Calculated properties

With PBEsol, we obtain for RuCo in Pm-3m a formation enthalpy of 0.36 eV/atom.
Calculations on BaCaSn₂O₆ in P4/mmm with MACE-MPA-0+D3(BJ) (machine-learned potential) yield a formation enthalpy of -2.41 eV/atom.
Calculations on InGa5Al2Se8 in P3m1 with r²SCAN+D3(BJ) (remark: doubtful: it includes the strain energy of another functional's geometry) yield a formation enthalpy of -0.70 eV/atom.
With PBE, we obtain for In2GaTe3 in Immm a formation enthalpy of -0.27 eV/atom.
With PET-OMat-S (machine-learned potential), we obtain for GaAlNSb in R3m a formation enthalpy of -0.28 eV/atom.
Calculations on SiGe2 in P3m1 with PBE+SOC (remark: doubtful: it includes the strain energy of another functional's geometry) yield a formation enthalpy of 0.04 eV/atom.
Calculations on Sc₂AlY₃N₆ in P2/m with LDA yield a formation enthalpy of -2.01 eV/atom.
Calculations on Ba₂AlVO₆ in P4/mmm with PBE yield a formation enthalpy of -2.68 eV/atom.
With PBE+U, we obtain for LiPtFeF₆ in P3̄1c a formation enthalpy of -2.21 eV/atom.
Calculations on WIr in P4/mmm with PET-MAD-S 1.6 (machine-learned potential) yield a formation enthalpy of -0.25 eV/atom.
With PET-OMAD-S (machine-learned potential), we obtain for Y₂Sc₂AlN₅ in C2/m a formation enthalpy of -1.71 eV/atom.
With LDA, we obtain for ordered InSe₀.₅S₀.₅ in Pmn2₁ (remark: doubtful: it relaxed to a cell whose proportions differ from the given one's by over 8%) a formation enthalpy of -0.56 eV/atom.
With revPBE, we obtain for SnWO₅ in Pmm2 (remark: doubtful: it includes the strain energy of another functional's geometry) a formation enthalpy of -1.60 eV/atom.
Calculations on ordered Mg₀.₃₇₅Zn₀.₆₂₅Te in Pm with LAK (remark: doubtful: it includes the strain energy of another functional's geometry) yield a formation enthalpy of -0.72 eV/atom.
With PBE, we obtain for Pd₂Te₂SeS in Pm a formation enthalpy of -0.27 eV/atom.
Calculations on ScGaAl₂N₄ in P3m1 with PBEsol yield a formation enthalpy of -1.29 eV/atom.
With PBE, we obtain for ordered Mg₀.₂₅Cd₀.₇₅O in Pm3̄m a formation enthalpy of -1.35 eV/atom.
With PET-OMAD-S (machine-learned potential), we obtain for Sn₄SSe₄Te₃ in Pm (remark: doubtful: it includes the strain energy of another functional's geometry) a formation enthalpy of -0.14 eV/atom.
With PBE, we obtain for GeBiSbSe₄ in I4̄m2 (remark: doubtful: it includes the strain energy of another functional's geometry) a formation enthalpy of -0.18 eV/atom.
Calculations on Zn₄SSe₂Te in Pmm2 with PBEsol yield a formation enthalpy of -0.61 eV/atom.
Calculations on Cu₂ZnSnO₄ in P3̄m1 with PBEsol yield a formation enthalpy of -0.84 eV/atom.
With LDA, we obtain for W2Ni in Fm-3m a formation enthalpy of 0.78 eV/atom.
With PBE, we obtain for ordered PtGe₀.₅Si₀.₅ in P2₁ (remark: doubtful: it includes the strain energy of another functional's geometry) a formation enthalpy of -0.39 eV/atom.
With LDA, we obtain for bismuth antimonide in P2₁/m a formation enthalpy of 0.01 eV/atom.
With RPBE, we obtain for ScTaInC in P-6m2 (P-6m2 order with 0% unlike pairs) (remark: doubtful: it includes the strain energy of another functional's geometry) a formation enthalpy of -0.49 eV/atom.
With LDA, we obtain for CdSnO2 in P4mm (remark: doubtful: it includes the strain energy of another functional's geometry) a formation enthalpy of -1.05 eV/atom.
With PBE, we obtain for AlAg₃ in Pm3̄m a formation enthalpy of -0.05 eV/atom.
Calculations on PtCuNi in F4̄3m with PBEsol yield a formation enthalpy of 0.43 eV/atom.
With LDA, we obtain for Pb₃C₂Ge in P3m1 (remark: doubtful: it includes the strain energy of another functional's geometry) a formation enthalpy of 1.22 eV/atom.
Calculations on ZrWC in P3m1 with PBE yield a formation enthalpy of -0.39 eV/atom.
Calculations on Mg2ZnO3 in P-6m2 with SevenNet-l3i5 (machine-learned potential) yield a formation enthalpy of -2.23 eV/atom.
With PBE, we obtain for BaGa₂H₂ in P3̄m1 a formation enthalpy of -0.42 eV/atom.